DFT results

Formula & Space group & Theory & Remark & Mixing energy relative to K$_4$Ta$_3$BiO$_{12}$ and Cs$_4$Ta$_3$BiO$_{12}$ in the Im$\bar{3}$m structure [meV atom⁻¹] \\
\hline
Cs$_2$K$_2$Ta$_3$BiO$_{12}$ & Fmmm, no. 69 & OFR2 & doubtful: it includes the strain energy of another functional's geometry & 6.653 \\